| compound | space group | system | functional | remark | result |
|---|---|---|---|---|---|
| amorphous In-Zn-O with In:Zn = 1:5 | - | O atom (neighbours Zn at 1.99 Å (which has 4 O), Zn at 2.02 Å (4 O), Zn at 2.02 Å (4 O), In at 2.21 Å (5 O); 2.44 Å from the defect) at an O vacancy (charge +2; the missing O was bonded to 2 In and 2 Zn; nearest metals Zn at 2.0 Å, In at 2.4 Å, Zn at 2.6 Å, In at 2.9 Å and Zn at 3.3 Å) | r²SCAN | such values missed their lab check; a learned potential made the glass; the sign means little, as η is near 1 | quadrupole coupling C_Q of ¹⁷O 3.61 MHz; field-gradient asymmetry η 0.93 |
| GaAs | F-43m | Ni on Ga's site at the Ga core of the Frank partial of vacancy type, Burgers vector 1/3⟨111⟩, line along ⟨110⟩, fault plane (111), lowest core structure found, one defect per 16.0 Å of line | r²SCAN | - | distance from Ni to its nearest atom (at the core, charge 0) 2.32 Å; Löwdin charge of Ni (at the core, charge 0) 0.67 e; Hirshfeld moment of Ni (at the core, charge 0) 0.68 μB; distance of its best site from the core's centre (charge 0) 0.3 Å; excess Voronoi volume of its best site in the clean core (charge 0) 9.4 % |
| cubic CaF2 | Fm-3m, cubic | Cd_Ca–V_Ca pair, minimum-energy geometry along the jump path | PBEsol | a rival form or path lies close; not checked against measurements | lowest principal value of the elastic dipole (positive if it expands the crystal) (charge -2, Fermi level at the valence band top) 8.8 eV; middle principal value of the elastic dipole (positive if it expands the crystal) (charge -2, Fermi level at the valence band top) 8.9 eV; highest principal value of the elastic dipole (positive if it expands the crystal) (charge -2, Fermi level at the valence band top) 8.9 eV |
| surface reaction SiCl4* → SiCl3* + Cl* over IrSi(011), Si-terminated, axes b < a < c, with a preadsorbed P density of 10.2 per nm² | - | simulation cell of 1.57 nm² in the surface plane | RPBE//rev-vdW-DF2 | the surface itself rearranges; the layer rearranges into a higher form than its reference, and a lower one may exist; an adsorbed state may be short-lived; DFT didn't follow the whole path | reverse activation barrier from the separately adsorbed products 0.50 eV |